CaPd₂Sn (P6₃/mmc), neutral missing calcium atom, simulation box of 32 atoms / r2SCAN / average outward displacement of the defect's nearest neighbors: -0.082 Å / maximum atomic displacement in the host lattice: 0.513 Å
LuO₂(010) (C2/m), film thickness 3.6 Å / HSE06 / average nearest-neighbor distance ⟨dNN⟩: 1.860 Å / distance between the top and bottom atomic planes of the slab: 1.968 Å / separation of the closest pair of atoms: 1.453 Å
Ag₄Cu (P4/mmm) / r2SCAN / unit-cell edge length a: 2.890 Å / c: 19.31 Å / mass density: 10.20 g/cc / average nearest-neighbor distance ⟨dNN⟩: 2.782 Å / separation of the closest pair of atoms: 2.672 Å
N₂STi₂(010) (Cmc2₁), film thickness 5.9 Å / r2SCAN / electron affinity χ: 3.57 eV
Al₂AsGa₆P₄Sb₃ (Cm) / OFR2 (remark: doubtful: it includes the strain energy of another functional's geometry) / ΔHf: -0.33 eV per atom
CdCN₂ (cadmium carbodiimide) (R3̄m), iron incorporated on the cadmium sublattice, 1 of 13 replaced / LDA (remark: doubtful: it includes the strain energy of another functional's geometry) / substitution energy E_sub: 1.26 eV
MoNb₂Te₆ (C2/m), freestanding sheet, 2-layer / GAM / workfunction: 4.49 eV
AgIn₃Ti₄ (I4/mmm), neutral missing indium atom (next to 4 In and 8 Ti), 32-atom cell, μi = μi(pure element) / HSE06 (remark: doubtful: it includes the strain energy of another functional's geometry) / formation energy: 2.58 eV